Simulation summary

At the DFT (r2SCAN) level, Mg4As3 in No. 220 shows a plasma frequency of 2.72 eV, a rms Fermi velocity of 2.55 ×10⁵ m/s and a resistivity times mean free path of 18.3 ×10⁻¹⁶ Ω m².
At the r²SCAN+rVV10 level, Pd2Ba8As in No. 2 shows a plasma frequency of 0.99 eV, a rms Fermi velocity of 1.68 ×10⁵ m/s, a resistivity times mean free path of 94.5 ×10⁻¹⁶ Ω m², a lowest plasma frequency of 0.79 eV, a highest plasma frequency of 1.14 eV and a resistivity times mean free path along best axis of 74.2 ×10⁻¹⁶ Ω m².
According to DFT (r2SCAN), Ru2HfSc in No. 123 has a plasma frequency of 6.30 eV, a rms Fermi velocity of 8.02 ×10⁵ m/s, a resistivity times mean free path of 10.3 ×10⁻¹⁶ Ω m², a lowest plasma frequency of 6.17 eV, a highest plasma frequency of 6.55 eV and a resistivity times mean free path along best axis of 9.32 ×10⁻¹⁶ Ω m².
At the DFT (r2SCAN) level, ZnIr3Hf4 in No. 139 shows a plasma frequency of 3.72 eV, a rms Fermi velocity of 4.66 ×10⁵ m/s, a resistivity times mean free path of 17.5 ×10⁻¹⁶ Ω m², a lowest plasma frequency of 3.53 eV, a highest plasma frequency of 4.07 eV and a resistivity times mean free path along best axis of 14.1 ×10⁻¹⁶ Ω m².
At the DFT (r2SCAN) level, Zn11CrHf in No. 12 shows a plasma frequency of 3.26 eV, a rms Fermi velocity of 4.90 ×10⁵ m/s, a resistivity times mean free path of 25.1 ×10⁻¹⁶ Ω m², a lowest plasma frequency of 2.82 eV, a highest plasma frequency of 3.70 eV and a resistivity times mean free path along best axis of 20.4 ×10⁻¹⁶ Ω m².
According to DFT (r2SCAN), Sn3Sc2Y3 in No. 193 has a plasma frequency of 1.71 eV, a rms Fermi velocity of 2.51 ×10⁵ m/s, a resistivity times mean free path of 46.1 ×10⁻¹⁶ Ω m², a lowest plasma frequency of 1.68 eV, a highest plasma frequency of 1.77 eV and a resistivity times mean free path along best axis of 39.7 ×10⁻¹⁶ Ω m².
At the DFT (r2SCAN) level, Sc3Ni2In in P4/mmm shows a plasma frequency of 5.12 eV, a rms Fermi velocity of 5.40 ×10⁵ m/s, a resistivity times mean free path of 10.4 ×10⁻¹⁶ Ω m², a lowest plasma frequency of 4.87 eV, a highest plasma frequency of 5.24 eV and a resistivity times mean free path along best axis of 9.73 ×10⁻¹⁶ Ω m².
At the DFT (r2SCAN) level, Cu3Ba2O2Se2 in No. 139 shows a plasma frequency of 1.72 eV, a rms Fermi velocity of 2.92 ×10⁵ m/s, a resistivity times mean free path of 53.6 ×10⁻¹⁶ Ω m², a lowest plasma frequency of 0.16 eV, a highest plasma frequency of 2.10 eV and a resistivity times mean free path along best axis of 35.9 ×10⁻¹⁶ Ω m².